Simulation summary

SiH4/α-cristobalite SiO2(101) with 4.9 OCH3 nm⁻², adsorbed as the whole molecule, 0.61 per square nanometre | r²SCAN+rVV10 | deformation energy of the surface 0.09 eV | energy cost of distorting the adsorbate from its free geometry to its adsorbed geometry 0.01 eV | E_int between the deformed adsorbate and surface -0.35 eV | non-local dispersion part of the adsorption energy -0.20 eV | ΔZPE_ads 0.05 eV | highest harmonic vibrational frequency of the adsorbate 2275 cm^-1
Si(nPr)Cl3 adsorbed on Si(100)-(2×1), with one Cl on each dimer atom, adsorbed as the whole molecule, 0.85 per square nanometre | r²SCAN+rVV10 | deformation energy of the surface 0.00 eV | energy cost of distorting the adsorbate from its free geometry to its adsorbed geometry 0.00 eV | E_int between the deformed adsorbate and surface -0.40 eV | non-local dispersion part of the adsorption energy -0.30 eV
ReO3Me adsorbed on hydroxylated α-Al2O3(0001), with 15.3 bridging OH per nm², adsorbed as the whole molecule, 0.73 per square nanometre | r²SCAN+rVV10 | deformation energy of the surface 0.27 eV | energy cost of distorting the adsorbate from its free geometry to its adsorbed geometry 0.44 eV | E_int between the deformed adsorbate and surface -1.69 eV | non-local dispersion part of the adsorption energy -0.35 eV
HCl adsorbed on β-Si3N4(0001) carrying 6.0 Cl atoms and 6.0 NH groups per square nanometre, adsorbed as the whole molecule, 0.67 per square nanometre | r²SCAN+rVV10 | deformation energy of the surface 0.00 eV | energy cost of distorting the adsorbate from its free geometry to its adsorbed geometry 0.00 eV | E_int between the deformed adsorbate and surface -0.16 eV | non-local dispersion part of the adsorption energy -0.08 eV | ΔZPE_ads 0.03 eV | highest harmonic vibrational frequency of the adsorbate 2878 cm^-1